Crystal, Symmetry, Case, Functional, Remark, Result, measured
AgZr2, I4/mmm, "(001) surface, 17.9 Å film", GGA-PBE, doubtful: it includes the strain energy of another functional's geometry, surface energy γ 2.23 J m⁻², -
MnP-type tungsten phosphide, Pnma, "(100) surface, 8.6 Å film", GGA-PBE, -, mean nearest-neighbor separation 2.451 angstrom; height difference between the highest and lowest nuclei in the film 7.494 angstrom; minimum atomic pair distance r_min 2.420 angstrom, -
rubidium auride, Pm-3m, "(110) surface, 8.9 Å film", RPBE, -, theoretical min. direct gap 1.291 eV, -
Al5Ni2, P6_3/mmc, "neutral Al-site vacancy (V_{Al}) (next to 6 Al and 6 Ni), 28-atom cell", r²SCAN, -, DOS near E_F (about ±0.4 eV) 0.331 states/eV per atom, -
PdPtGe2, Pmc2_1, "(010) surface, 12.5 Å film", PET-OMat-S (machine-learned potential), -, surface energy γ 1.35 J m⁻², -
NiCoAs2, P-3m1, "(11-20) surface, 3.6 Å film", GGA-PBE, -, work function 4.78 eV, -
PdTiSi2, P2_1/m, -, GGA-PBE, -, unit-cell edge length a 4.910 angstrom; b 3.539 angstrom; cell parameter along the c axis 6.999 angstrom; β (conventional cell) 93.69 °, -
TiAg2Cs2Te4, P4_2/mcm, -, SCAN, doubtful: it includes the strain energy of another functional's geometry, heat of formation -0.84 eV per atom, -
Sb2SSeI2, P2_1/m, "Te substituting for I (Te_{I}) (site 1 of 2), 12.5% Te", PBE+D3(BJ), -, net spin magnetic moment per cell 0.997 μB; largest local spin magnetic moment μ_spin 0.318 μB, -
TaW2, Fmmm, "neutral W vacancy, under -1.2% of biaxial strain in the (001) plane ({110} on the underlying cubic axes), 36-atom cell, Ta-rich", r²SCAN, doubtful: it includes the strain energy of another functional's geometry, E_f 4.42 eV, -
NaLi3C2O6, C2/m, -, GGA-PBEsol, -, heat of formation -1.81 eV per atom, -
B2 CuY, -, "(110) surface, 9.8 Å film", GGA-PBE, -, work function 3.22 eV, -
Pt2Au, C2/c, -, optB88-vdW, doubtful: it includes the strain energy of another functional's geometry, heat of formation 0.08 eV per atom, -
4H-silver, P6_3/mmc, "(0001) surface, 16.5 Å film", LDA, -, work function 4.86 eV, Ag (Fm-3m): work function 4.5 eV (approximate value)
ordered Ga0.2Al0.8P0.6As0.4, Imm2, "(100) surface, 4.0 Å film", GGA-PBE, -, surface energy γ 0.62 J m⁻², -
nickel diarsenide, P-1, "neutral Ni-site vacancy (V_{Ni}), 30-atom cell, Ni-rich", GGA-PBEsol, -, E_f 1.67 eV, -
ordered InGa0.5Al0.5S3, R3, "neutral Al on the In site (Al_{In}) (site 2 of 2), 30-atom cell", GGA-PBEsol, doubtful, theoretical largest E_g near the Fermi energy 0.987 eV; theoretical energy gap between occupied and unoccupied states 0.987 eV, -
cadmium metavanadate, C2/m, "(010) surface, 3.6 Å film", r²SCAN, -, surface energy γ 0.51 J m⁻², -
MoTaSe4, C2/m, "two-dimensional structure, 2 layers", PBE+D3(BJ), -, mean nearest-neighbor separation 2.553 angstrom; thickness between the outermost atoms 9.674 angstrom; average layer spacing d_avg 6.299 angstrom, -
GaIn2P3, P3m1, "Cd substituting for Ga (Cd_{Ga}) (site 1 of 2), 1 in 6", GGA-PBEsol, -, theoretical largest E_g near the Fermi energy 0.456 eV; theoretical energy gap between occupied and unoccupied states 0.000 eV, -
GaB2N3, Imm2, "(100) surface, 8.2 Å film", r²SCAN, -, surface energy γ 1.63 J m⁻², -
W2Se3Te, C2/m, -, GGA-PBE, doubtful: it includes the strain energy of another functional's geometry, heat of formation -0.40 eV per atom, -
NiPd2RuGe2, P-4m2, "neutral Ni-site vacancy (V_{Ni}), 24-atom cell", LDA, -, DOS near E_F (about ±0.4 eV) 0.534 states/eV per atom, -
ordered Sn0.125Si0.375Ge0.5, P3m1, "Mn substituting for Si (Mn_{Si}) (next to 3 Ge and 1 Si), 1 in 12", GGA-PBE, -, DOS near E_F (about ±0.4 eV) 0.145 states/eV per atom; spin polarization near E_F 27.89 %; net spin magnetic moment per cell 3.508 μB; largest local spin magnetic moment μ_spin 3.277 μB, -